Simulation summary

Compound & Space group & Theory & Result & measured \\
\hline
BaIn2Se4 & Pnma & r2SCAN+rVV10 & density 6.06 g/cm³; energy above competing phases 41 meV/atom; cohesive energy 3.83 eV/atom & - \\
BeBr2 & P3m1 & rev-vdW-DF2 & density 3.91 g/cm³ & BeBr2 (orthorhombic, Ibam): density = 3.465 g/cm³ (298 K) \\
Gd2NpO6 & Immm & r²SCAN & density 9.29 g/cm³; energy above competing phases 19 meV/atom; cohesive energy 6.76 eV/atom & - \\
KNa2NiGe3 & Cmcm & r2SCAN+rVV10 & density 3.61 g/cm³; energy above competing phases 69 meV/atom; cohesive energy 3.07 eV/atom; states at Fermi level 0.20 per eV per atom & - \\
InBr & Cmcm & vdW-DF-cx & density 5.26 g/cm³; energy above competing phases -31 meV/atom & density = 4.96 g/cm³ (orthorhombic, 298 K) \\
Pt2H & Cmm2 & r2SCAN+rVV10 & density 18.54 g/cm³; energy above competing phases 79 meV/atom; cohesive energy 4.78 eV/atom; states at Fermi level 0.52 per eV per atom & - \\
Cs2AgGaF6 & C2/m & r2SCAN+rVV10 & density 5.30 g/cm³; energy above competing phases 15 meV/atom; cohesive energy 4.04 eV/atom & - \\
Ba2LuCuO4 & P4/mmm & r²SCAN & density 6.49 g/cm³; energy above competing phases -3 meV/atom; cohesive energy 5.70 eV/atom & - \\
MnH3AsO6 & P63 & r²SCAN & density 3.89 g/cm³; energy above competing phases 25 meV/atom; cohesive energy 4.09 eV/atom & - \\
KNa4I4Cl & I4/m & r2SCAN+rVV10 & density 3.44 g/cm³; energy above competing phases 34 meV/atom; cohesive energy 2.87 eV/atom & - \\
Zn3Te2I2 & P-4m2 & r2SCAN+rVV10 & density 5.28 g/cm³; energy above competing phases 5 meV/atom; cohesive energy 2.44 eV/atom & - \\
NaAlO2 & Pna21 & r²SCAN & density 2.77 g/cm³; energy above competing phases -107 meV/atom; cohesive energy 5.40 eV/atom & density = 2.74 g/cm³ (β) \\
LiIn2PS2 & I-4m2 & r2SCAN+rVV10 & density 3.92 g/cm³; energy above competing phases 13 meV/atom; cohesive energy 3.62 eV/atom & - \\
LaCu2Al2 & I4/mmm & r²SCAN & density 5.70 g/cm³; energy above competing phases 20 meV/atom; cohesive energy 4.20 eV/atom; states at Fermi level 0.56 per eV per atom & - \\
LiBF4 & Cmcm & r²SCAN & density 2.53 g/cm³; cohesive energy 5.05 eV/atom & LiBF4 (orthorhombic): density = 1.967 g/cm³ \\
Ga8Zr2N9 & P3m1 & r²SCAN & density 6.23 g/cm³; cohesive energy 4.89 eV/atom; states at Fermi level 0.069 per eV per atom & - \\